| compound | symmetry | theory | lightness (L*) | CIELAB red-green coordinate a* | CIELAB b* | C* (CIELAB color) |
|---|---|---|---|---|---|---|
| BaPtGa$_6$ | P4/mmm, tetragonal | r2SCAN | 78 | 3 | 1 | 3 |
| CuAuZn$_6$ | P$\bar{1}$, triclinic | r2SCAN | 84 | 1 | -2 | 2 |
| CaAuGe | Pnma, orthorhombic | r2SCAN | 74 | -2 | -4 | 5 |
| Mg$_3$Ga$_{12}$Sn | P4/mmm, tetragonal | r2SCAN | 96 | 0.00 | 0.00 | 0.00 |
| Ba$_2$AgIn | P2$_1$/m, monoclinic | r2SCAN | 74 | 4 | 10 | 11 |
| Ba$_2$NiRhSn$_4$ | Amm2, orthorhombic | r2SCAN | 70 | 0.00 | -3 | 3 |
| Sr$_2$NiSi$_2$ | C2/m, monoclinic | r2SCAN | 69 | 2 | 4 | 5 |
| dicopper trioxide (Cu$_2$O$_3$) | Cmmm, orthorhombic | r2SCAN | 72 | -1 | -1 | 2 |